r²SCAN+rVV10 gives CsIn5Te8 in C2/m a calculated density of 5.88 g/cm3, a decomposition energy ΔE_d (compound minus competing phases) of 21 meV per atom and an atomisation energy per atom of 2.97 eV/atom.

DD-r²SCANH with spin-orbit coupling predicts that AgCl3Sn in R3c has a calculated band gap of 4.9 eV.

HSE06 predicts that C2F3KO3 in Pm has a calculated band gap of 7.8 eV.

r2SCAN predicts that ScTc4Zr in P6_3mc has a volume per atom of 17 A^3/atom.

r2SCAN predicts that La2Rh3Si5 in Ibam has an enthalpy of formation of -1.0 eV/atom.

PBEsol gives AlLa3 in Pm-3m an e-ph-limited resistivity at 300 K, minimised over current direction of 89.87 μΩ-cm, an electrical resistivity anisotropy ratio (max/min) of 1.00, a phonon-limited electrical resistivity at 77 K from the Ziman formula of 20.38 μΩ-cm, a temperature coefficient of the phonon-limited resistivity at 300 K of 0.34 % per K, a Drude transport lifetime τ_tr at T = 300 K of 2.8 fs and a Drude plasma frequency ω_p from PBEsol of 4.44 eV.

HSE06 gives CN2Zn in P4_2/mmc a calculated smallest valence-to-conduction band separation at the same k-point of 4.17 eV, a calculated density of 3.32 g/cm3 and a decomposition energy ΔE_d (compound minus competing phases) of 48 meV per atom.

r2SCAN gives Be2Si4Y3 in P-62m an enthalpy of formation of -0.7 eV/atom.

r²SCAN+rVV10 gives Au4Sn5 in Imm2 an enthalpy of formation of 0.0 eV/atom.

r²SCAN+rVV10 predicts that spinel CdSe4Y2 has a calculated density of 5.05 g/cm3, a decomposition energy ΔE_d (compound minus competing phases) of 3 meV per atom and an atomisation energy per atom of 4.74 eV/atom.

r2SCAN gives Ag2P2Si in I-42d a calculated band gap of 0.3 eV.

DD-r²SCANH with spin-orbit coupling gives AgBi2O4Rb in P-3m1 a calculated band gap of 1.8 eV.

r2SCAN predicts that Se3Tl5 in I4/m has a calculated density of 8.83 g/cm3, a decomposition energy ΔE_d (compound minus competing phases) of 18 meV per atom, an atomisation energy per atom of 2.67 eV/atom and a density of states at the Fermi level of 0.07 per eV per atom. As measured, Se3Tl5 (Cr5B3 type, P4/n) has a density of 9.26 g/cm³ (diffraction).

r²SCAN+D4 gives Cl3GeH3O in R3 a calculated band gap of 3.5 eV.

r²SCAN+rVV10 gives ClOSm in R-3m (temperature: 300) a largest principal value of the lattice thermal conductivity tensor at 300 K from r²SCAN with van der Waals interactions of 17.6 W/m-K, an isotopically pure average lattice thermal conductivity at 300 K (r2SCAN, BTE) of 12.71 W/m-K, a four-phonon scattering fraction for heat-carrying modes at 300 K from the Boltzmann transport equation with r2SCAN of 4 % and a phonon MFP at 50% of cumulative κ_L at 300 K from the Boltzmann transport equation with r2SCAN of 47.2 nm.

r²SCAN+U gives F6Na3V in C2/m an enthalpy of formation of -3.1 eV/atom.